Computed values

We ran r2SCAN+rVV10 on Y5Ge4Se14 (space group P1) and found that its volumetric mass density is 5.44 g/cm3, its decomposition energy ΔEd (compound minus competing phases) is 34 meV/atom and its cohesive energy per atom is 4.58 eV/atom.
We ran r2SCAN+D4 on SbTe2 (space group R-3m) and found that its volumetric mass density is 6.41 g/cm3, its decomposition energy ΔEd (compound minus competing phases) is 57 meV/atom and its total DOS at the Fermi energy is 0.41 per eV per atom.
When trigonal Cu2Zn2Ge (space group P-3m1, no. 164) is calculated with PBEsol, the volumetric mass density is 7.70 g/cm3, the decomposition energy ΔEd (compound minus competing phases) is 86 meV/atom and the total DOS at the Fermi energy is 0.25 per eV per atom.
We ran r2SCAN on Ti7In2B12 (space group P-6m2) and found that its volumetric mass density is 5.32 g/cm3, its decomposition energy ΔEd (compound minus competing phases) is 20 meV/atom, its cohesive energy per atom is 6.30 eV/atom and its total DOS at the Fermi energy is 0.19 per eV per atom.
When Ba5BiSc2O7 (space group P4/mmm) is calculated with r2SCAN, the volumetric mass density is 5.96 g/cm3, the decomposition energy ΔEd (compound minus competing phases) is -4 meV/atom, the cohesive energy per atom is 5.67 eV/atom and the total DOS at the Fermi energy is 0.06 per eV per atom.
We ran r2SCAN on tetragonal Co3Ni2Al3 (space group P4/mmm, no. 123) and found that its volumetric mass density is 6.72 g/cm3, its decomposition energy ΔEd (compound minus competing phases) is 35 meV/atom, its cohesive energy per atom is 4.72 eV/atom and its total DOS at the Fermi energy is 0.60 per eV per atom.
When rhombohedral Hf3BN (space group R-3m, no. 166) is calculated with r2SCAN, the volumetric mass density is 12.80 g/cm3, the decomposition energy ΔEd (compound minus competing phases) is 43 meV/atom, the cohesive energy per atom is 7.18 eV/atom and the total DOS at the Fermi energy is 0.64 per eV per atom.
When monoclinic Pb2ZrO6 (space group P21/c, no. 14) is calculated with r2SCAN, the volumetric mass density is 8.13 g/cm3, the decomposition energy ΔEd (compound minus competing phases) is 45 meV/atom and the cohesive energy per atom is 5.00 eV/atom.
When Y3N2H3 (space group R-3m) is calculated with SCAN, the volumetric mass density is 5.42 g/cm3 and the total DOS at the Fermi energy is 0.02 per eV per atom.
We ran r2SCAN on monoclinic Li5NbO5 (space group C2/m, no. 12) and found that its volumetric mass density is 3.24 g/cm3, its decomposition energy ΔEd (compound minus competing phases) is 10 meV/atom and its cohesive energy per atom is 5.03 eV/atom.
When hcp magnesium (space group P63/mmc, no. 194) is calculated with r2SCAN, the volumetric mass density is 1.80 g/cm3, the decomposition energy ΔEd (compound minus competing phases) is -2 meV/atom, the cohesive energy per atom is 1.71 eV/atom and the total DOS at the Fermi energy is 0.36 per eV per atom. In experiments on it, the density is 1.74 g/cm³ (cast) and the cohesive energy is 35 kcal/mol (298 K).
When monoclinic NaBiSe2 (space group C2/c, no. 15) is calculated with r2SCAN+rVV10, the volumetric mass density is 6.13 g/cm3 and the cohesive energy per atom is 3.10 eV/atom. Measurements on NaBiSe2 (NaCl type, disordered cations, Fm-3m) find a density of 6.4 g/cm³ (powder, pycnometer).
When tetragonal Zr3Ni2Zn (space group P4/mmm, no. 123) is calculated with r2SCAN, the volumetric mass density is 7.43 g/cm3, the cohesive energy per atom is 4.94 eV/atom and the total DOS at the Fermi energy is 0.858 per eV per atom.
When monoclinic BaZn2(AsO4)2 (space group P21/c, no. 14) is calculated with r2SCAN, the volumetric mass density is 4.36 g/cm3, the decomposition energy ΔEd (compound minus competing phases) is -26 meV/atom and the cohesive energy per atom is 4.46 eV/atom.
We ran r2SCAN+U on triclinic K14Ni8Sn9O32 (space group P1, no. 1) and found that its volumetric mass density is 5.07 g/cm3 and its decomposition energy ΔEd (compound minus competing phases) is 33 meV/atom.
We ran r2SCAN on orthorhombic SmWN3 (space group Pna21, no. 33) and found that its volumetric mass density is 10.06 g/cm3 and its decomposition energy ΔEd (compound minus competing phases) is -62 meV/atom.